Cs2NaLiTe2 (space group P-4m2) by PBEsol -> unit-cell parameter a 5.148 Å, unit-cell edge length c 8.326 Å, D_calc 4.146 g cm⁻³, mean nearest-neighbor separation 3.294 Å, average nearest-neighbor distance around Te (CN = 4) 3.027 Å
rhombohedral BaBiO3 (space group R-3), Sr substituting for Ba, 1 in 6 by r²SCAN -> unit-cell parameter a 6.188 Å, unit-cell edge length c 14.90 Å, average nearest-neighbor distance at the 3-coordinate dopant site 2.549 Å, relative change in mean atomic volume -0.889 %
Zn₄Cd₄Se₇Te (space group #6) by r²SCAN -> unit-cell parameter a 7.277 Å, lattice constant b 4.205 Å, unit-cell edge length c 14.03 Å
CdZn2STe2 (space group C222) by r²SCAN -> unit-cell parameter a 4.224 Å, lattice constant b 7.236 Å, unit-cell edge length c 9.705 Å
MnTiZr₂S₆ (space group #146) by PBEsol -> unit-cell parameter a 6.148 Å, unit-cell edge length c 17.37 Å
MoSi₃C₄ (space group #25), gallium-on-silicon substitution (site 2 of 2), 16.7% Ga by r²SCAN -> unit-cell parameter a 3.112 Å, lattice constant b 6.307 Å, unit-cell edge length c 4.596 Å, average nearest-neighbor distance at the 4-coordinate dopant site 2.008 Å, relative change in mean atomic volume 2.510 %
ZnHgSe₂ (space group #31) by PBEsol -> unit-cell parameter a 4.135 Å, lattice constant b 8.332 Å, unit-cell edge length c 5.885 Å
GaTi₃C (space group #166), aluminum-on-gallium substitution, 1 in 7 by r²SCAN -> unit-cell parameter a 5.868 Å, unit-cell edge length c 7.185 Å, average nearest-neighbor distance at the 12-coordinate dopant site 2.941 Å, relative change in mean atomic volume 0.216 %
ScInN2 (space group P4mm) by r²SCAN -> unit-cell parameter a 3.236 Å, unit-cell edge length c 13.78 Å
Cu₄Ni₄Sr₃ (space group #121) by r²SCAN -> unit-cell parameter a 7.387 Å, unit-cell edge length c 7.387 Å
RuMnCaP₂ (space group #22) by PBEsol -> unit-cell parameter a 5.596 Å, lattice constant b 5.597 Å, unit-cell edge length c 9.623 Å, D_calc 5.687 g cm⁻³, mean nearest-neighbor separation 2.435 Å, average nearest-neighbor distance around Mn (CN = 4) 2.275 Å
In₃Ag₂Au₃ (space group #193), cadmium-on-silver substitution, 1 in 8 by r²SCAN -> unit-cell parameter a 8.120 Å, unit-cell edge length c 5.787 Å, average nearest-neighbor distance at the 14-coordinate dopant site 3.095 Å, relative change in mean atomic volume 0.524 %
CuZr₂Hf (space group #123), tantalum-on-hafnium substitution, 1 in 8 by r²SCAN -> unit-cell parameter a 3.161 Å, unit-cell edge length c 7.952 Å, average nearest-neighbor distance at the 12-coordinate dopant site 3.121 Å, relative change in mean atomic volume -0.635 %
ZnMg₅O₆ (space group #146), indium-on-magnesium substitution (site 3 of 3), 1 in 20 by r²SCAN -> unit-cell parameter a 5.697 Å, unit-cell edge length c 15.41 Å, average nearest-neighbor distance at the 4-coordinate dopant site 2.126 Å, relative change in mean atomic volume 1.990 %
Hf₃Ge₂ (space group #127), magnesium-on-hafnium substitution (4-fold site), 1 in 18 by r²SCAN -> unit-cell parameter a 7.099 Å, unit-cell edge length c 3.717 Å, average nearest-neighbor distance at the 4-coordinate dopant site 2.790 Å, relative change in mean atomic volume -0.058 %
MoW₂NbS₈ (space group #44) by r2SCAN+D3(BJ) -> unit-cell parameter a 3.212 Å, lattice constant b 24.43 Å, unit-cell edge length c 5.566 Å
Sr3MoO6 (space group R-3), Sc substituting for Sr, 1 in 12 by HSE06 -> unit-cell parameter a 9.736 Å, unit-cell edge length c 11.34 Å, average nearest-neighbor distance at the 6-coordinate dopant site 2.307 Å, relative change in mean atomic volume -1.558 %
BiZr₂O₂ (space group #139) by r²SCAN -> unit-cell parameter a 3.763 Å, unit-cell edge length c 11.51 Å, D_calc 8.630 g cm⁻³, mean nearest-neighbor separation 2.391 Å, shortest interatomic distance d_min 2.192 Å
Pt₃Fe (space group #123), vanadium-on-platinum substitution (site 2 of 2), 1 in 24 by PBEsol (remark: doubtful) -> unit-cell parameter a 3.856 Å, unit-cell edge length c 3.827 Å, average nearest-neighbor distance at the 12-coordinate dopant site 2.679 Å, relative change in mean atomic volume -0.641 %
NbAlO₄ (space group #109), cadmium-on-aluminum substitution, 1 in 6 by r²SCAN -> unit-cell parameter a 6.552 Å, unit-cell edge length c 6.012 Å, average nearest-neighbor distance at the 6-coordinate dopant site 2.213 Å, relative change in mean atomic volume 4.271 %
fcc Ir, substitutional tantalum dopant, 1 in 27 by r²SCAN -> unit-cell parameter a 3.853 Å, average nearest-neighbor distance at the 12-coordinate dopant site 2.703 Å, relative change in mean atomic volume 0.723 %
Bi₄TiHf₃ (space group #59) by r2SCAN+D3(BJ) -> unit-cell parameter a 5.232 Å, lattice constant b 10.42 Å, unit-cell edge length c 7.640 Å
Zn₂CuAu (space group #59) by r²SCAN -> unit-cell parameter a 4.408 Å, lattice constant b 5.581 Å, unit-cell edge length c 4.583 Å, D_calc 11.53 g cm⁻³, mean nearest-neighbor separation 2.665 Å, shortest interatomic distance d_min 2.665 Å
Sn3Ge13 (space group Cm) by r²SCAN -> unit-cell parameter a 7.157 Å, lattice constant b 4.125 Å, unit-cell edge length c 27.33 Å